First-principles data

When Be (Im-3m) is calculated with DFT-r2SCAN, the density is 1.92 g/cm³, the energy above competing phases is 99 meV/atom, the cohesive energy is 3.70 eV/atom and the states at Fermi level is 0.11 per eV per atom. Experiment gives Be (Im-3m) a density of 1.806 g/cm³ (bcc, 1523 K). Experiment gives Be (hcp, P63/mmc) a cohesive energy of 3.32 eV per atom (0 K).
We ran DFT-r2SCAN on FeAu₃ (P4/mmm) and found that its density is 16.19 g/cm³, its energy above competing phases is 122 meV/atom, its cohesive energy is 3.61 eV/atom and its states at Fermi level is 0.60 per eV per atom.
When CsLuMo₂O₈ (P-3m1) is calculated with DFT-r2SCAN, the density is 4.16 g/cm³, the energy above competing phases is 8 meV/atom and the cohesive energy is 5.87 eV/atom.
We ran DFT-r2SCAN on Li₂YInO₄ (Imm2) and found that its density is 4.99 g/cm³ and its cohesive energy is 5.15 eV/atom.
We ran r²SCAN+rVV10 on YScCF₂ (P3m1) and found that its density is 4.64 g/cm³, its energy above competing phases is 62 meV/atom and its cohesive energy is 6.31 eV/atom.
When LaAu₂ (I4/mmm) is calculated with DFT-r2SCAN, the density is 12.31 g/cm³, the energy above competing phases is 48 meV/atom, the cohesive energy is 4.43 eV/atom and the states at Fermi level is 0.50 per eV per atom.
We ran r²SCAN+rVV10 on TlScS₂ (P6₃/mmc) and found that its density is 5.65 g/cm³, its energy above competing phases is 31 meV/atom and its cohesive energy is 4.76 eV/atom.
We ran optB86b-vdW on Na2SnOTe (Immm) and found that its density is 4.11 g/cm³.
We ran DFT-r2SCAN on Mn₂FeH₂ (I4/mmm) and found that its density is 6.19 g/cm³, its energy above competing phases is 122 meV/atom, its cohesive energy is 3.10 eV/atom and its states at Fermi level is 0.64 per eV per atom.
We ran DFT-r2SCAN on CuZnGa (F-43m) and found that its density is 7.10 g/cm³, its cohesive energy is 2.77 eV/atom and its states at Fermi level is 0.309 per eV per atom.
When KBaNbO₄ (P4/nmm) is calculated with DFT-r2SCAN, the density is 5.02 g/cm³ and the cohesive energy is 5.83 eV/atom.
We ran DFT-r2SCAN on Ti₃Ir₂B₂ (Cmmm) and found that its density is 10.75 g/cm³, its energy above competing phases is 5 meV/atom, its cohesive energy is 6.83 eV/atom and its states at Fermi level is 0.49 per eV per atom.
When HgF·H₂O (Cmmm) is calculated with r²SCAN+D4, the density is 5.96 g/cm³ and the energy above competing phases is 84 meV/atom.
We ran DFT-r2SCAN on RbBi2F7 (Cmm2) and found that its density is 5.86 g/cm³, its energy above competing phases is 27 meV/atom and its cohesive energy is 3.84 eV/atom.
When ScRhPd₂H₂ (C2) is calculated with DFT-r2SCAN, the density is 9.02 g/cm³, the energy above competing phases is 23 meV/atom, the cohesive energy is 4.28 eV/atom and the states at Fermi level is 0.19 per eV per atom.
When KNaPdTe₂ (Cmc2₁) is calculated with DFT-r2SCAN, the density is 4.62 g/cm³, the energy above competing phases is 20 meV/atom and the cohesive energy is 2.99 eV/atom.
We ran r²SCAN+rVV10 on HfSeS₂ (P2₁/m) and found that its density is 6.12 g/cm³, its energy above competing phases is 77 meV/atom and its cohesive energy is 5.16 eV/atom.
When CsAgBr₂ (Cmcm) is calculated with r²SCAN+rVV10, the density is 5.03 g/cm³, the energy above competing phases is -6 meV/atom and the cohesive energy is 2.98 eV/atom.
We ran DFT-r2SCAN on Rb₂GaCrI₆ (P-1) and found that its density is 4.42 g/cm³, its energy above competing phases is 75 meV/atom and its cohesive energy is 2.54 eV/atom.
When LaAgSb₂ (P4/nmm) is calculated with DFT-PBEsol, the density is 7.98 g/cm³ and the states at Fermi level is 0.28 per eV per atom.
When InTiS₂ (R-3m) is calculated with r²SCAN+rVV10, the density is 4.50 g/cm³, the energy above competing phases is 20 meV/atom, the cohesive energy is 4.63 eV/atom and the states at Fermi level is 0.52 per eV per atom.
We ran r²SCAN+rVV10 on tellurium(IV) oxide (TeO₂) (P2₁/c) and found that its density is 5.49 g/cm³, its energy above competing phases is 41 meV/atom and its cohesive energy is 3.81 eV/atom. In experiments on TeO2 (P41212), the cohesive energy is 3.57 eV per atom (heats of formation). In experiments on TeO2 (phase not stated), the density is 5.91 g/cm³ (one of two forms listed, form not named).
We ran r²SCAN+rVV10 on RaBaBi (Imm2) and found that its density is 6.80 g/cm³ and its cohesive energy is 3.08 eV/atom.
When ZrZnGa₂ (P4/mmm) is calculated with DFT-r2SCAN, the density is 7.45 g/cm³, the energy above competing phases is -9 meV/atom and the states at Fermi level is 0.22 per eV per atom.
When PbGeF₆ (R-3m) is calculated with DFT-r2SCAN, the density is 6.40 g/cm³, the energy above competing phases is -77 meV/atom and the cohesive energy is 4.18 eV/atom.
We ran DFT-r2SCAN on Mn₂NH (P-3m1) and found that its density is 6.11 g/cm³, its energy above competing phases is 79 meV/atom, its cohesive energy is 3.70 eV/atom and its states at Fermi level is 0.20 per eV per atom.
We ran DFT-r2SCAN on cubic antiperovskite Ca3GeO (Pm-3m) and found that its density is 3.34 g/cm³, its energy above competing phases is -20 meV/atom and its cohesive energy is 4.34 eV/atom.
We ran r²SCAN+rVV10 on Rh2IrPt4Cu2 (Immm) and found that its density is 17.29 g/cm³, its cohesive energy is 5.84 eV/atom and its states at Fermi level is 1.035 per eV per atom.
We ran DFT-r2SCAN on Ga(NH₂)I₂ (P2₁2₁2₁) and found that its density is 3.65 g/cm³, its energy above competing phases is -46 meV/atom and its cohesive energy is 3.06 eV/atom.
We ran DFT-PBE on zirconium dialuminide (ZrAl₂) (Fd-3m) and found that its density is 4.53 g/cm³, its energy above competing phases is -33 meV/atom, its cohesive energy is 4.89 eV/atom and its states at Fermi level is 0.27 per eV per atom. In the lab, ZrAl2 (C14, MgZn2 type Laves phase, P63/mmc) shows a density of 4.56 g/cm³ (calculated from X-ray cell).
When ZnICl (Pna2₁) is calculated with DFT-r2SCAN, the density is 3.74 g/cm³, the energy above competing phases is 21 meV/atom and the cohesive energy is 2.37 eV/atom.
When LiB₃ (P4/mbm) is calculated with DFT-r2SCAN, the density is 1.78 g/cm³, the energy above competing phases is -80 meV/atom, the cohesive energy is 5.31 eV/atom and the states at Fermi level is 0.01 per eV per atom.